DFT results

orthorhombic Hf$_4$PdRh(100) surface (Cmmm, no. 65) (9.2 Å thick) was studied in PBEsol, where its surface energy γ equals 2.0 J/m2.
tetragonal As$_4$In$_5$P(100) surface (I4/mmm, no. 139) (6.0 Å thick) was studied in HSE06 (remark: doubtful: it includes the strain energy of another functional's geometry), where its surface energy γ equals 0.7 J/m2.